First-principles data

bare Ru(0001), reaction HfI4 → HfI3* + I* at a full inhibitor layer of acetic acid (bound by AcOH → C2H3O2* + ½ H2; 7.6 per nm²), 1.57 nm² cell by r2SCAN+rVV10 (remark: not checked against measurements; from a constrained structure, not a true saddle; the inhibitors move aside, over an unknown barrier; the top may be a constrained point on the way into the layer) => ΔETS (vs. separated reactants) 0.48 eV, transition-state energy difference between the inhibited and uninhibited surfaces (inhibited − uninhibited, each at its best site) 6.06 eV